Calculations on CsFeF4 in P4/nmm with r²SCAN+U yield a spin polarisation of a current along its best direction of 0.0 %, a largest altermagnetic splitting of 0.00 eV, a mean altermagnetic splitting of 0.000 eV and a lead of the best altermagnetic order over the best other of -0.4 meV per magnetic atom.